Crystal & Symmetry & System & Functional & Remark & Result & experiment \\
\hline
RhAgNiAl$_{5}$ & P3m1, no. 156 & at 6 GPa & HSE06 & - & calculated VBM–CBM gap 0.00 eV & - \\
FrK$_{2}$Au$_{3}$Sb$_{2}$ & R$\bar{3}$m, no. 166 & on the lattice of FrK2Ag3Sb2 & HSE06 & - & calculated VBM–CBM gap 1.47 eV & - \\
MoSi2-type Cr$_{2}$Al & - & +0.5% uniaxial strain along [001] & r²SCAN & - & lattice constant a 2.926 angstrom; unit-cell edge length c 8.680 angstrom; calculated density 5.855 g/cm³; average distance from each atom to its closest neighbor 2.443 angstrom; distance from aluminum to the closest atom in its first coordination shell 2.620 angstrom; longest Al bond length in the first coordination shell 2.926 angstrom & unstrained Cr2Al (tetragonal, I4/mmm): a = 3.004, c = 8.648 Å; unstrained Cr2Al (I4/mmm): density = 5.633 g/cm³ (X-ray) \\
PbFCl-type GdOCl & - & +3% uniaxial strain along [001], other dimensions held & optB86b-vdW+U+SOC & - & magnetic moment 2.32 μ_B/atom & - \\
HfSn$_{4}$S$_{8}$Se$_{2}$ & C2/m, no. 12 & -1.5% biaxial strain in the (001) plane & r2SCAN+D3(BJ) & - & longest Se bond length in the first coordination shell 2.689 angstrom; out-of-plane strain ε$_{⊥}$ for the (001) orientation 1.528 % & - \\
Hf$_{2}$S$_{2}$SeTe & Pm, no. 6 & Pm order with 40% unlike pairs & r2SCAN+rVV10 & - & lattice constant a 6.310 angstrom; unit-cell parameter b 3.645 angstrom; unit-cell edge length c 6.941 angstrom; calculated density 6.857 g/cm³; average distance from each atom to its closest neighbor 2.619 angstrom & - \\
TiVS$_{4}$ & P$\bar{3}$m1, no. 164 & - & HSE06+D3(BJ) & - & largest local magnetic moment (spin contribution) 1.150 μB & - \\
Ti$_{2}$SSe$_{3}$ & P2$_{1}$/m, no. 11 & - & rVV10 & - & bulk modulus B 41 GPa & - \\
Na$_{2}$HgSnSe$_{4}$ & I$\bar{4}$2m, no. 121 & - & SevenNet-l3i5 (machine-learned potential) & - & enthalpy of formation -0.62 eV per atom & - \\
Hf$_{4}$AuCdC$_{2}$ & P$\bar{6}$m2, no. 187 & on the lattice of Hf4AuZnC2 & TM & - & electronic DOS in a window of about ±0.2 eV centered on the Fermi energy 0.498 states/eV per atom & - \\
Ca$_{5}$PdCd$_{4}$ & P4/mmm, no. 123 & - & r²SCAN & - & calculated density 4.760 g/cm³; average distance from each atom to its closest neighbor 3.231 angstrom; lattice constant a 3.724 angstrom; unit-cell edge length c 19.03 angstrom; average distance from the Cd site to the atoms in its nearest-neighbour shell 3.410 angstrom & - \\
Ba2C2Br & C2/c & - & r²SCAN & - & ⟨d$_{NN}$⟩ (Br site, 6-fold coordination) 3.460 angstrom & - \\
LaMnNP & P4/nmm, no. 129 & +1.5% biaxial strain in the (001) plane & LDA & doubtful & average volume per atom 14.4 Å³/atom & - \\
TlCuTiS$_{3}$ & P2$_{1}$/m, no. 11 & - & HSE06 & - & average distance from the S site to the atoms in its nearest-neighbour shell 2.405 angstrom & - \\
YCu$_{2}$BiO$_{2}$Se$_{2}$ & Cmm2, no. 35 & at 5 GPa & MACE-MPA-0 (machine-learned potential) & - & average volume per atom 16.4 Å³/atom & - \\
CoNi3Sn2 & P-3m1 & - & BEEF-vdW & - & electronic DOS in a window of about ±0.2 eV centered on the Fermi energy 0.682 states/eV per atom & - \\
Zr$_{2}$V$_{2}$C$_{3}$N & R$\bar{3}$m, no. 166 & - & PET-MAD-S 1.6 (machine-learned potential) & - & average volume per atom 10.8 Å³/atom & - \\
4H-GeC & - & -4.5% uniaxial strain along [0001], other dimensions held & r²SCAN & without LO-TO splitting & highest Γ-point phonon frequency 855 cm-1 & - \\
LuNi5 & P6/mmm & - & SCAN & - & calculated VBM–CBM gap 0.00 eV & - \\
C$_{8}$H$_{8}$O$_{2}$S$_{2}$ & P$\bar{1}$, no. 2 & - & r²SCAN & - & electron effective mass m* 3.82 m_0 & - \\
CH$_{7}$P$_{7}$O$_{4}$ & Pc, no. 7 & - & r2SCAN+D3(BJ)-ATM & - & electron effective mass m* 2.55 m_0 & - \\
C36H30N4 & P-1 & at 2 GPa & rVV10 & - & longest H bond length in the first coordination shell 1.102 angstrom; relative volume change -10.79 % & - \\
Be$_{3}$ZnSTe$_{3}$ & R3m, no. 160 & - & r²SCAN & - & calculated lowest direct band-gap energy E$_{dir}$ 2.192 eV & - \\
Mg$_{3}$Pb$_{4}$S$_{3}$Se$_{4}$ & R3m, no. 160 & +2.25% shear strain between [11-20] and [0001] & r²SCAN & - & calculated lowest direct band-gap energy E$_{dir}$ 1.288 eV & - \\